r²SCAN gives the (001) surface of LaPd4Sn2 in P42/mnm (8.5 Å film) a surface energy per unit area of 1.26 J/m².
HSE12 predicts that the (100) surface plane of CoTa₅ in Cmmm, No. 65 (9.1 Å film) (remark: doubtful: it includes the strain energy of another functional's geometry) has a surface energy per unit area of 2.51 J/m².
GGA-PBEsol gives the (110) surface plane of AlPtCoMn in F-43m, No. 216 (8.4 Å film) a surface energy per unit area of 2.14 J/m².
HSE gives the (001) surface of Ni2Al5 in C2/c (9.9 Å film) (remark: doubtful: it includes the strain energy of another functional's geometry) a surface energy per unit area of 1.70 J/m².
r²SCAN predicts that the (11-20) surface of NiNbP2 in P63/mmc (8.4 Å film) has a surface energy per unit area of 1.99 J/m².
r²SCAN gives the (11-20) surface plane of CuSrO₆I in P312, No. 149 (10.3 Å film) a surface energy per unit area of 1.20 J/m².
SevenNet-0 (machine-learned potential) gives the (11-20) surface plane of VBaAsO₆ in P312, No. 149 (5.0 Å film) a surface energy per unit area of 0.21 J/m².
HSE gives the (11-20) surface of B4PAsSb2 in R3m (5.2 Å film) (remark: doubtful: it includes the strain energy of another functional's geometry) a surface energy per unit area of 1.39 J/m².